Calculated properties

Task: estimate the r2SCAN+rVV10 result for Hg$_{3}$Te$_{2}$S in Cmc2$_{1}$.
Answer: states at the Fermi level 0.004 per eV per atom

Task: estimate the r2SCAN meta-GGA result for the potassium rhodium phosphide KRh$_{2}$P$_{2}$ in I4/mmm.
Answer: states at the Fermi level 0.27 per eV per atom